DFT results

crystal, system, theory, remark, closest Nb-N separation at the solute atom [Å], closest Nb-Ru separation at the solute atom [Å], Bader charge of the Nb solute [e], Hirshfeld magnetic moment of the Nb solute [μB], site volume of the Nb solute from Voronoi tessellation [Å³]
Nb at the coincidence interface of Ru(0001) with β-Si3N4(0001), "most stable site, one solute atom per 1.58 nm², matched at 25:3 surface cells, rotated by 30°, Si3N4 strained by 2.6% and 2.6%", DFT (r2SCAN), "an idealized interface, with no sites tried inside the Si3N4", 2.07, 2.67, 1.49, 0.00, 15.2